At the optB88-vdW//rev-vdW-DF2 level, CHCCHCCH* + O* -> CHCCHCC* + OH* on Ru (0001) (remark: not checked against measurements) shows a reaction energy with each species adsorbed separately of 0.79 eV.

At the RPBE-D3//r2SCAN+rVV10 level, Ti(OMe)4 adsorbed on fluorinated monoclinic HfO2(-111), with 18.3 F per nm² (coverage 0.76 per nm², intact) (remark: not checked against measurements; counts from the monomer, though the vapour can be largely dimers; the surface is metastable, as it has a lower form; a bond of the surface opens) shows an E_ad (negative values indicate attraction to the surface) of -2.12 eV.

At the PBE0-D3(BJ)//ωB97X-D3(BJ) level, the gas-phase dissociative ionization e⁻ + SiF3(dmp) → SiF3⁺ + dmp + 2 e⁻ (dmp: 3-dimethylaminopropyl) (remark: not checked against measurements) shows a thermochemical threshold E_th(0 K) of 13.46 eV.

According to RPBE ΔSCF on r2SCAN+rVV10 geometries, a surface Si atom (bonded to 4 Ni and Si, and to Si of the adsorbate; 0.1 Å above the adsorbate-free surface's top heavy atom) beside reacted SiHCl3 (split into Cl2HSi (on Ni and Si) and Cl (on Si)) on clean (010) face of orthorhombic NiSi (Pnma, shortest axis b) (θ = 0.89 nm⁻²) (remark: its lab check passed, but had no case like this; the thin slab distorts; the surface is metastable, as it has a lower form; other products may be lower) has a Si 2p3/2 BE (vs. E_F, one-point calibration to experiment) of 99.29 eV and a binding energy offset of the silicon 2p3/2 photoemission peak from the substrate's own peak of -0.38 eV.